crystal & symmetry & method & result \\
\hline
HfTaB$_2$ (013) & #38 & r2SCAN & surface energy 3.11 J/m2 \\
Ga$_4$GeSb$_2$Se & #121 & strained cells' levels (r2SCAN, without spin-orbit coupling) & electrons' deformation potential 5.4 eV \\
Mn$_2$Ir (511) & #65 & r2SCAN & work function 4.48 eV \\
Tl$_2$MnSnTe$_4$ & #121 & r2SCAN+rVV10 & shear modulus 15 GPa; Young's modulus 37 GPa \\